Calculated properties

* AgGe2Zr [P4/nmm, tetragonal]: HSE03 density of states within about 0.2 eV of the Fermi level 0.410 states/eV per atom
* Ag2BaS2SeSnTe [P1, triclinic]: PBEsol formation energy -0.68 eV/atom
* Al2Ge3Zr5 [R-3m, rhombohedral]: PBEsol formation energy -0.48 eV/atom
* ordered Hf0.5Zr0.5Fe2 [F-43m, cubic], [001] axis strained uniaxially by -2%: PBEsol net magnetic moment 0.96 μB/atom
* Cl6KNiRh [P-31m, trigonal]: PBEsol+SOC net magnetic moment 0.22 μB/atom
* BrHgI [Cmc21, orthorhombic], at p = 4 GPa: r2SCAN onset of strong absorption (10 per μm) 2.394 eV, reflectance at 589 nm 26.38 %, refractive index at 589 nm 3.105, extinction coefficient at 589 nm 0.132, refractive index at 193 nm 2.295, extinction coefficient at 193 nm 1.514
* Pd3Sb2Sn3 [R-3m]: PBEsol volume 21.0 Å³/atom
* GaAlS3 [Cmc21]: HSE06+D3 volume 19.7 Å³/atom
* ordered Si0.5Ge0.4Sn0.1 [Imm2, orthorhombic], at p = 2 GPa: HSE06 volume 21.9 Å³/atom
* RbSnTe2 [I4/mcm, tetragonal]: vdW-DF-cx density of states within about 0.2 eV of the Fermi level 0.339 states/eV per atom
* VGeO4 [Cmmm]: PBEsol+DMFT largest lasting moment of a d shell in the paramagnet 0.899 μB, largest instantaneous moment of a d shell 1.543 μB, mass enhancement of the quasiparticles 3.702
* Co3PdV2 [C2, monoclinic]: SOGGA11 net magnetic moment 0.31 μB/atom
* GeHgLi2S2Te2 [C2, monoclinic]: r2SCAN calculated smallest direct gap 1.555 eV
* MgTaCo6 [P4/mmm]: HSE06 formation energy -0.01 eV/atom
* C5Ti3W2 [R-3m, rhombohedral]: r2SCAN lattice constant a 3.066 Å, lattice constant c 37.80 Å, density 9.251 g/cm³, mean distance to the nearest neighbour 2.165 Å
* C6H5NO3 [P21/m, monoclinic]: rVV10 hole mass (harmonic mean over directions) 2.684 m_e
* O8Pd3 [R-3, rhombohedral]: r2SCAN density of states within about 0.4 eV of the Fermi level 0.465 states/eV per atom
* Y4ZnPdAu2Al8 [Cm], +3% uniaxial strain along [001], other dimensions held: PBEsol density of states within about 0.4 eV of the Fermi level 0.389 states/eV per atom, energy relative to the unstrained cell 8.916 meV/atom, uniaxial stress, positive in tension 4.886 GPa
* ordered Cd0.2Hg0.8Se [I-4, tetragonal]: LDA (remark: doubtful: it includes the strain energy of another functional's geometry) formation energy -0.27 eV/atom
* Cr3W2 [C2/m, monoclinic]: PET-OMat-S (machine-learned potential) shear modulus (Hill average) 117.8 GPa, Young's modulus (Hill average) 305.3 GPa, Poisson's ratio (Hill average) 0.296, longitudinal speed of sound in a polycrystal 5.631 km/s, transverse speed of sound in a polycrystal 3.030 km/s, elastic Debye temperature 422.4 K
* CrP4V3 [Pm, monoclinic], +1% isotropic strain within the (001) plane: PBEsol volume 12.8 Å³/atom
* Pd2Te3 [R-3m]: r2SCAN+rVV10 formation energy -0.31 eV/atom
* C52H32N6 [P-1, triclinic], at p = 1.5 GPa: DD-RSH-CAM calculated smallest direct gap 3.509 eV
* Ac2Br2Si [P-3m1, trigonal]: rev-vdW-DF2 formation energy -1.54 eV/atom
* As4Cd2InV [I-4, tetragonal], +0.75% isotropic strain within the (001) plane: HSE06 energy relative to the unstrained cell 0.575 meV/atom, mean in-plane stress, positive in tension 0.465 GPa
* B2GaIn4Sb7 [Imm2, orthorhombic]: HSE06 calculated band gap 0.00 eV
* CaH2Se2 [P-3m1, trigonal]: rVV10 elastic constant C33 22.62 GPa, elastic constant C44 10.01 GPa, Poisson's ratio (Hill average) 0.314
* Co3NiSi4Zr2 [C222, orthorhombic]: PBEsol volume 13.2 Å³/atom
* S6Te2W3Zr [Imm2, orthorhombic], [001] axis strained uniaxially by -2%: r2SCAN+D3(BJ) density of states within about 0.4 eV of the Fermi level 0.389 states/eV per atom, energy relative to the unstrained cell 4.662 meV/atom, uniaxial stress, positive in tension -3.532 GPa
* hexagonal B2Ta, lattice parameters set to MoB2 values: r2SCAN elastic Debye temperature 667.4 K; vs lab value: unstrained B2Ta (P6/mmm): Debye temperature = 545 K
* Bi4As2O3 [P-3m1]: SevenNet-l3i5+D3(BJ) (machine-learned potential) lowest optical phonon at the zone centre (negative if imaginary) -132.4 cm⁻¹
* SrIrFe [Imma]: SevenNet-0 (machine-learned potential) (remark: without LO-TO splitting) highest zone-center phonon frequency 163 cm-1